Computed values

tetragonal (P42/nmc) HfO2 with V on 12.5% of the cation sites and compensating vacancies on 3.12% of the cation sites, stress-free, one quasi-random Hf27V4O64 cell
functional: r2SCAN+rVV10
remark: the tetragonal cell is distorted, and is tetragonal only on average
average Born effective charge of V: 5.00 e
average Born effective charge of Hf: 5.32 e
average Born effective charge of O: -2.56 e